DFT results

orthorhombic PtSi (Pnma), Ni dopant on a Pt site (Ni_Pt)
functional: PBEsol + defect scattering theory
remark: not checked against measurements; the crystal distorts easily, so it may depend on the cell; spin-orbit coupling would change it
residual resistivity in the dilute limit (averaged over directions): 4.61 μΩ cm per at.%
residual resistivity in the dilute limit (along a): 4.75 μΩ cm per at.%
residual resistivity in the dilute limit (along b): 3.33 μΩ cm per at.%
residual resistivity in the dilute limit (along c): 5.75 μΩ cm per at.%

MoSi2 (I4/mmm), Ni on Si's site
functional: r2SCAN + defect scattering theory
remark: not checked against measurements; only the initial slope, as a whole at.% may add far less; may not be converged with the cell's size; it's magnetic in only some functionals
residual resistivity in the dilute limit (averaged over directions): 134 μΩ cm per at.%
residual resistivity in the dilute limit (along a): 153 μΩ cm per at.%
residual resistivity in the dilute limit (along c): 96.1 μΩ cm per at.%